[r2SCAN+rVV10] triclinic Cr2HgO8Zn (P-1): crystallographic density Dx = 5.15 g/cm^3, decomposition energy (negative if stable) = 41 meV per atom, atomization energy per atom = 4.27 eV per atom
[r2SCAN+rVV10] rhombohedral AlNi2Te2 (R-3m): crystallographic density Dx = 6.82 g/cm^3, atomization energy per atom = 4.07 eV per atom, total DOS at the Fermi energy = 0.569 per eV per atom
[r2SCAN+rVV10] tetragonal BaSeTl2 (P4/mmm), without spin polarization: crystallographic density Dx = 7.97 g/cm^3, atomization energy per atom = 3.50 eV per atom, total DOS at the Fermi energy = 0.322 per eV per atom
[r2SCAN] rhombohedral O3PbTl (R3c): crystallographic density Dx = 10.05 g/cm^3, atomization energy per atom = 3.54 eV per atom, total DOS at the Fermi energy = 0.304 per eV per atom
[r2SCAN] rhombohedral As2Ba3O2Zn2 (R-3m): crystallographic density Dx = 5.88 g/cm^3, decomposition energy (negative if stable) = 81 meV per atom, atomization energy per atom = 3.91 eV per atom
[PBEsol] Cu2Sb (P4/nmm): crystallographic density Dx = 8.74 g/cm^3, total DOS at the Fermi energy = 0.29 per eV per atom; vs experiment: density 8.42 g/cm³ (cuprostibite, calculated from cell, natural mineral, X-ray)
[r2SCAN+D4] beta-silver iodate: crystallographic density Dx = 6.35 g/cm^3, decomposition energy (negative if stable) = -52 meV per atom; vs experiment: AgIO3 (orthorhombic, Pca21): density 5.89 g/cm³
[r2SCAN] Li3PdH3 (P4/mmm): crystallographic density Dx = 3.30 g/cm^3, decomposition energy (negative if stable) = 8 meV per atom, atomization energy per atom = 2.72 eV per atom, total DOS at the Fermi energy = 0.05 per eV per atom
[r2SCAN+rVV10] rhombohedral Cs6LiPb8 (R-3): crystallographic density Dx = 5.75 g/cm^3, atomization energy per atom = 2.40 eV per atom, total DOS at the Fermi energy = 0.518 per eV per atom
[PBEsol] rhombohedral Al3CuSc2 (R-3m): crystallographic density Dx = 3.86 g/cm^3, total DOS at the Fermi energy = 0.76 per eV per atom
[r2SCAN] tetragonal H3LaPt (I4/mcm): crystallographic density Dx = 9.66 g/cm^3, decomposition energy (negative if stable) = 101 meV per atom, atomization energy per atom = 3.93 eV per atom, total DOS at the Fermi energy = 0.33 per eV per atom
[r2SCAN] hexagonal Ge3ThTi (P6_3/mmc): crystallographic density Dx = 8.35 g/cm^3, decomposition energy (negative if stable) = -16 meV per atom, atomization energy per atom = 5.14 eV per atom, total DOS at the Fermi energy = 0.53 per eV per atom
[r2SCAN+rVV10] LiSc2AuSn2 (P-4m2): crystallographic density Dx = 6.80 g/cm^3, atomization energy per atom = 4.08 eV per atom, total DOS at the Fermi energy = 0.143 per eV per atom
[r2SCAN] tetragonal Cd4O5Sr (I4/m): crystallographic density Dx = 7.44 g/cm^3, decomposition energy (negative if stable) = 6 meV per atom, atomization energy per atom = 3.63 eV per atom
[r2SCAN+rVV10] monoclinic CaNa2S4Ti (C2): crystallographic density Dx = 2.68 g/cm^3, atomization energy per atom = 4.43 eV per atom
[r2SCAN+rVV10] Sr3BiN (Pm-3m): crystallographic density Dx = 5.74 g/cm^3, atomization energy per atom = 3.75 eV per atom